Formula & Symmetry & System & Method & Distance between the Ca-F neighbours that the load stretches most (at 0% shear strain) [Å] & Distance between the Ca-F neighbours that the load stretches most (at 1.4% shear strain) [Å] & Distance between the Ca-F neighbours that the load stretches most (at 3.5% shear strain) [Å] & Distance between the Ca-F neighbours that the load stretches most (at 7% shear strain) [Å] & Distance between the Ca-F neighbours that the load stretches most (at 10.5% shear strain) [Å] & Distance between the Ca-F neighbours that the load stretches most (at 14% shear strain) [Å] \\
\hline
calcium fluoride & Fm$\bar{3}$m & fluorite, sheared on the (001) plane in the [110] direction, all other stresses relaxed to zero & DFT-r2SCAN & 2.353 & 2.365 & 2.383 & 2.417 & 2.454 & 2.496 \\